compound, case, theory, remark, decadic logarithm of the uptake rate ratio r(Cu(111))/r(SiOCH) at 150 °C, decadic logarithm of the uptake rate ratio r(Cu(111))/r(SiOCH) at 250 °C
"bare Cu(111) surface versus a methylated amorphous SiO2 surface used to model SiOCH, with 2.8 Si-CH3 and 1.4 OH per nm²", "initial uptake of RuO4 after the inhibitor benzenethiol (100 Pa; a layer with a one-molecule gap in each cell wherever it stays), precursor at 10 Pa", transition-state theory on optB88-vdW//r2SCAN+rVV10 (no better than guessing on published processes), "r2SCAN+rVV10 missed its lab check on sticking probabilities; first steps on ideal surfaces, not a film's selectivity; one patch of a glass that a learned potential made; the slab may have a lower form; this approach missed its lab check on selectivity; uptake on Cu(111) is rough; uptake on SiOCH may be too low", 6.4, 5.3